amorphous In-Ga-Zn oxide (In:Ga:Zn = 1:3:2), O atom (neighbours Ga at 1.92 Å (which has 3 O), Ga at 1.99 Å (4 O), Zn at 2.09 Å (5 O), In at 2.29 Å (5 O); 2.83 Å from the defect) at an O vacancy holding one H (charge 0; as H on metal; the missing O was bonded to 2 Ga and 1 Zn; nearest metals Ga at 1.7 Å, Zn at 1.9 Å, Ga at 1.9 Å, Ga at 2.9 Å and Zn at 3.5 Å) by LAK on r2SCAN geometries (remark: not checked against measurements; a learned potential made the glass; this form is never the stable one in HSE06) -> one-third of the trace of the ¹⁷O hyperfine tensor -40.6 MHz, ¹⁷O hyperfine tensor eigenvalue closest to zero -33.9 MHz, ¹⁷O HFC tensor principal value of intermediate magnitude -34.1 MHz, largest-magnitude principal value of the ¹⁷O hyperfine tensor -53.8 MHz
InGaZnO4 (amorphous), O atom (neighbours Ga at 1.81 Å (which has 4 O), Zn at 1.95 Å (4 O), In at 2.06 Å (4 O); 2.67 Å from the defect) at an O vacancy (charge +1; the missing O was bonded to 2 In and 1 Zn; nearest metals In at 1.9 Å, In at 1.9 Å, Zn at 2.9 Å, Zn at 3.4 Å and Ga at 3.6 Å) by LAK on r2SCAN geometries (remark: not checked against measurements; a learned potential made the glass; this form is never the stable one in HSE06) -> one-third of the trace of the ¹⁷O hyperfine tensor -44.5 MHz, ¹⁷O hyperfine tensor eigenvalue closest to zero -31.6 MHz, ¹⁷O HFC tensor principal value of intermediate magnitude -31.9 MHz, largest-magnitude principal value of the ¹⁷O hyperfine tensor -70.1 MHz
a-Ga-Zn-O (cation ratio Ga:Zn = 2:1), O atom (neighbours Ga at 1.90 Å (which has 4 O), Ga at 1.90 Å (4 O), Ga at 1.95 Å (3 O); 2.99 Å from the defect) at an O vacancy (charge +1; the missing O was bonded to 2 Ga and 1 Zn; nearest metals Ga at 1.5 Å, Zn at 2.3 Å, Ga at 2.4 Å, Ga at 3.0 Å and Ga at 3.1 Å) by HSE06 on r2SCAN geometries (remark: not checked against measurements; a learned potential made the glass; this form is never the stable one in HSE06) -> one-third of the trace of the ¹⁷O hyperfine tensor -79.1 MHz, ¹⁷O hyperfine tensor eigenvalue closest to zero -68.5 MHz, ¹⁷O HFC tensor principal value of intermediate magnitude -69.2 MHz, largest-magnitude principal value of the ¹⁷O hyperfine tensor -99.8 MHz
In-Ga-Zn oxide (amorphous, 2:1:2 metal atomic ratio), O atom (neighbours Ga at 1.85 Å (which has 3 O), Zn at 2.11 Å (5 O), Zn at 2.15 Å (5 O), In at 2.30 Å (5 O); 2.78 Å from the defect) at an O vacancy (charge +1; the missing O was bonded to 2 In, 1 Ga and 1 Zn; nearest metals Ga at 1.8 Å, Zn at 1.9 Å, In at 2.7 Å, In at 2.8 Å and Zn at 3.3 Å) by DFT-r2SCAN (remark: not checked against measurements; a learned potential made the glass; this form is never the stable one in HSE06) -> one-third of the trace of the ¹⁷O hyperfine tensor -33.5 MHz, ¹⁷O hyperfine tensor eigenvalue closest to zero -24.3 MHz, ¹⁷O HFC tensor principal value of intermediate magnitude -24.6 MHz, largest-magnitude principal value of the ¹⁷O hyperfine tensor -51.5 MHz
In-Ga-Zn oxide (amorphous, 1:1:2 metal atomic ratio), O atom (neighbours Ga at 1.85 Å (which has 4 O), Ga at 1.86 Å (3 O), In at 2.13 Å (6 O); 2.84 Å from the defect) at an O vacancy (charge +1; the missing O was bonded to 1 Ga and 3 Zn; nearest metals Ga at 1.6 Å, Zn at 2.0 Å, Zn at 2.1 Å, Zn at 2.3 Å and Zn at 3.3 Å) by LAK on r2SCAN geometries (remark: not checked against measurements; a learned potential made the glass; this form is never the stable one in HSE06) -> one-third of the trace of the ¹⁷O hyperfine tensor -36.9 MHz, ¹⁷O hyperfine tensor eigenvalue closest to zero -27.6 MHz, ¹⁷O HFC tensor principal value of intermediate magnitude -27.7 MHz, largest-magnitude principal value of the ¹⁷O hyperfine tensor -55.4 MHz
Ga2O3 (amorphous), O atom (neighbours Ga at 1.88 Å (which has 5 O), Ga at 1.94 Å (5 O), Ga at 2.00 Å (4 O), Ga at 2.22 Å (5 O); 2.22 Å from the defect) at an O vacancy (charge +1; the missing O was bonded to 3 Ga; nearest metals Ga at 1.7 Å, Ga at 1.9 Å, Ga at 2.4 Å, Ga at 3.3 Å and Ga at 3.6 Å) by LAK on r2SCAN geometries (remark: not checked against measurements; a learned potential made the glass; this form is never the stable one in HSE06) -> one-third of the trace of the ¹⁷O hyperfine tensor -85.0 MHz, ¹⁷O hyperfine tensor eigenvalue closest to zero -75.0 MHz, ¹⁷O HFC tensor principal value of intermediate magnitude -76.0 MHz, largest-magnitude principal value of the ¹⁷O hyperfine tensor -105 MHz
amorphous In2O3, O atom (neighbours In at 2.08 Å (which has 4 O), In at 2.16 Å (4 O), In at 2.31 Å (7 O), In at 2.34 Å (5 O); 2.4 Å from the defect) at an O vacancy (charge +1; the missing O was bonded to 3 In; nearest metals In at 2.0 Å, In at 2.1 Å, In at 2.5 Å, In at 3.4 Å and In at 3.7 Å) by LAK on r2SCAN geometries (remark: not checked against measurements; a learned potential made the glass; this form is never the stable one in HSE06) -> one-third of the trace of the ¹⁷O hyperfine tensor -45.6 MHz, ¹⁷O hyperfine tensor eigenvalue closest to zero -33.8 MHz, ¹⁷O HFC tensor principal value of intermediate magnitude -34.1 MHz, largest-magnitude principal value of the ¹⁷O hyperfine tensor -68.8 MHz
a-In-Ga-O (cation ratio In:Ga = 1:1), O atom (neighbours Ga at 1.83 Å (which has 3 O), In at 2.35 Å (7 O), In at 2.38 Å (7 O), In at 2.45 Å (6 O); 2.94 Å from the defect) at an O vacancy (charge +1; the missing O was bonded to 1 In and 2 Ga; nearest metals Ga at 1.7 Å, Ga at 1.8 Å, In at 2.5 Å, In at 3.5 Å and In at 3.8 Å) by DFT-r2SCAN (remark: not checked against measurements; a learned potential made the glass; this form is never the stable one in HSE06) -> one-third of the trace of the ¹⁷O hyperfine tensor -40.1 MHz, ¹⁷O hyperfine tensor eigenvalue closest to zero -17.7 MHz, ¹⁷O HFC tensor principal value of intermediate magnitude -17.8 MHz, largest-magnitude principal value of the ¹⁷O hyperfine tensor -84.8 MHz